First-principles data

amorphous InGaZnO4 (cooled at 3 K/ps), mean spectrum of 32 random O atoms, defect-free, 1 eV broadening, energy scale calibrated to ZnO's measured peak
functional: r²SCAN with half a core hole
remark: not checked against measurements; a learned potential made the glass
absorption cross-section at the only O K-edge peak: 0.97 Mb